Computed values

With r2SCAN+rVV10//rev-vdW-DF2, we obtain for CH2C(O)CHC(CH)O adsorbed on the Ru(0001) surface precovered with 3.9 × 10^14 O atoms/cm² (slab cell with a surface area of 1.02 nm²) (remark: the same calculation in rev-vdW-DF2 missed its lab check on clean surfaces) a formation energy (against CH4(g), H2O(g) and H2(g)) of 6.00 eV and a change in adsorption energy from the clean surface (positive if weaker) of 0.85 eV.